YSF (#186) | PBEsol+D3(BJ) | theoretical energy gap 2.99 eV
Ca3InPd4 (Im-3m) | LDA | theoretical energy gap 0.00 eV